First-principles data

Cleavage through a sheet of Cr on Mo sites in the (100) plane of Mo in Im-3m (2.52 Cr per nm² or 1 per 4 primitive cells of the plane, neutral cell, cut between atomic planes 1.58 Å apart) was studied in r2SCAN (remark: r2SCAN probably overstates the clean faces' magnetism), where its rigid separation energy (at a rigid opening of 0.25 Å) equals 0.409 J/m², its rigid separation energy (at a rigid opening of 0.45 Å) equals 1.094 J/m², its rigid separation energy (at a rigid opening of 0.65 Å) equals 1.884 J/m², its rigid separation energy (at a rigid opening of 0.9 Å) equals 2.865 J/m², its rigid separation energy (at a rigid opening of 1.4 Å) equals 4.461 J/m² and its rigid separation energy (rigidly separated, far apart) equals 7.035 J/m².